Computed values

We ran PBEsol on SnAgSc (P63mc) and found that its calculated bandgap energy is 0.0 eV.
When the (0001) face of Ni3PtCo3 (P63/m) (8.2 Å thick film) is calculated with HSE06 (remark: doubtful: the run may have ended in a false, metastable or unconverged electronic or spin state), the WF is 4.4 eV.
We ran r2SCAN+rVV10 on PdNi3PtLa (Imma) and found that its DOS near EF (about ±0.4 eV) is 0.961 states/eV per atom.
When a neutral O interstitial in Ta3AlB8 (P6/mmm) (48-atom cell) is calculated with HSE06, the DOS near EF (about ±0.4 eV) is 0.198 states/eV per atom.